Task: estimate the r2SCAN-D4//ωB97X-D3(BJ) result for gaseous SeCl(SH) (name: chloro(sulfanyl)selenium) (remark: not checked against measurements).
Answer: IP_vert 9.12 eV, adiabatic ionization energy (AIE) 8.79 eV, vertical electron affinity (VEA) 0.54 eV, AEA 1.99 eV and vertical detachment energy of the anion 3.24 eV

Q: What does B2GP-PLYP-D3(BJ)//ωB97X-D3(BJ) give for gaseous Si(vinyl)F (name: fluoro(vinyl)silicon) (remark: not checked against measurements)?
A: The IP_vert is 9.01 eV, the adiabatic ionization energy (AIE) is 8.63 eV, the vertical electron affinity (VEA) is 0.40 eV, the AEA is 0.67 eV and the vertical detachment energy of the anion is 0.79 eV.

Task: estimate the ωB97M-V//ωB97X-D3(BJ) result for gaseous CF3C≡CF (name: tetrafluoropropyne).
Answer: IP_vert 11.88 eV, adiabatic ionization energy (AIE) 11.48 eV and AEA 0.79 eV

Q: What does B2GP-PLYP-D3(BJ)//ωB97X-D3(BJ) give for gaseous OF (name: oxygen monofluoride) (remark: not checked against measurements)?
A: The IP_vert is 13.05 eV, the vertical electron affinity (VEA) is 1.76 eV and the vertical detachment energy of the anion is 2.64 eV.

Q: What does PBE0-D3(BJ)//ωB97X-D3(BJ) give for gaseous CF3CH2CH3 (name: 1,1,1-trifluoropropane)?
A: The IP_vert is 12.56 eV and the adiabatic ionization energy (AIE) is 11.34 eV.

Q: What does B2GP-PLYP-D3(BJ)//ωB97X-D3(BJ) give for gaseous Ga(SH)3 (name: tris(sulfanyl)gallium) (remark: not checked against measurements)?
A: The IP_vert is 9.86 eV, the adiabatic ionization energy (AIE) is 9.37 eV, the AEA is 1.00 eV and the vertical detachment energy of the anion is 2.10 eV.

Task: estimate the r2SCAN-D4//ωB97X-D3(BJ) result for gaseous Ga(dmae) (name: (2-dimethylaminoethoxo)gallium) (remark: not checked against measurements).
Answer: IP_vert 7.68 eV and adiabatic ionization energy (AIE) 7.38 eV

Q: What does r2SCAN-D4//ωB97X-D3(BJ) give for gaseous SiMe2(NHtBu) (name: (tert-butylamido)dimethylsilicon) (remark: not checked against measurements)?
A: The IP_vert is 6.52 eV, the adiabatic ionization energy (AIE) is 5.49 eV, the vertical electron affinity (VEA) is 0.11 eV, the AEA is 0.69 eV and the vertical detachment energy of the anion is 1.45 eV.